When N on O's site in bixbyite In2O3 (Ia-3) (net spin 1 μB at charge 0 and 0 μB at charge -1) is calculated with DD-r2SCAN (remark: such values missed their lab check), the vertical optical transition energy for electron ionization at q = -1 is 2.00 eV.
When intact adsorbed GeCl4 on amorphous HfO2 with a surface OH density of 6.7 nm⁻² (adsorption density 0.84 nm⁻²) is calculated with r2SCAN on r2SCAN+rVV10 geometries (remark: one small patch, and a learned potential made the glass; at best metastable, as a reacted form is lower), the ΔE_vac relative to the adsorbate-free surface is 1.33 eV.
When the reaction O-Co(C5H5)* + NH3 → O-Co(NH2)* + CpH (co-reactant's ligand exchange; following O-H* + CoCp2 → O-Co(C5H5)* + CpH; the grafted Co is bonded to one O and one OH of the surface) on SiO2(101) surface (α-cristobalite) bearing 4.9 OH/nm² as single silanols (1.63 nm² simulation cell) is calculated with transition-state theory on HSE06-D3(BJ)//r2SCAN+rVV10 (remark: r2SCAN+rVV10 missed its lab check on barriers; a spin crossing wasn't calculated; the products lie above the transition state; the reference surface isn't in its lowest form), the log10 of the rate constant in s⁻¹ from the adsorbed state at 100 °C is -13.2, the log10 of the rate constant in s⁻¹ from the adsorbed state at 200 °C is -8.0, the log10 of the rate constant in s⁻¹ from the adsorbed state at 300 °C is -4.6 and the log10 of the rate constant in s⁻¹ from the adsorbed state at 400 °C is -2.2.
When the band of the bend of SiH bonded to three Si (4 modes per cell) at the reacting site after the step SiH3CH3(g) → SiH3* + CH3* (at two bonded surface atoms (bare Si and bare Si)) on Si(110) surface with all other sites capped by H (slab model with a cell area of 1.3 nm²) is calculated with DFT-PBEsol (remark: the product may have lower forms), the intensity-weighted average harmonic wavenumber is 589 cm⁻¹.